Simulation summary

When orthorhombic Cs2 Mn1 O4 (Pnma) is calculated with r²SCAN+U (remark: the magnetic order is undecided), the maximum atomic magnetic moment μ_max is 0.82 Bohr magnetons, the magnetisation μ_0M is 0.08 T and the energy advantage of parallel spin alignment over the best alternative arrangement is 0.0 meV per magnetic atom.
When cubic Nb4 O12 Sr3 (Im-3) is calculated with r²SCAN, the mass density is 5.37 g/cc, the energy above the lowest-energy combination of other phases is 2 meV per atom, the E_coh is 6.56 eV/atom and the total DOS at the Fermi energy is 0.20 per eV per atom.
We ran r²SCAN on a (110)-oriented orthorhombic S4 Sn1 Sr2 surface (Ama2) and found that its surface energy γ is 0.36 J/m2.
We ran r²SCAN+rVV10 on Cu2ZnSiTe2Se2 (Fmm2) and found that its average volume per atom is 23.5 A^3/atom.
We ran r²SCAN+rVV10 on orthorhombic Al6 W1 (Cmcm) and found that its elastic shear modulus is 57 GPa and its Young's modulus is 145 GPa.
We ran isotropic Eliashberg theory in r²SCAN on antiperovskite La3AlN (Pm-3m) and found that its superconducting critical temperature T_c (isotropic Migdal–Eliashberg, r2SCAN) is 0.1 K.
We ran rev-vdW-DF2 on orthorhombic Ta1 Te5 (Cmcm) and found that its net magnetization is 0.00 Bohr magnetons per atom.
We ran HSE on orthorhombic LaScO3 (Pnma) and found that its net magnetization is 0.00 Bohr magnetons per atom.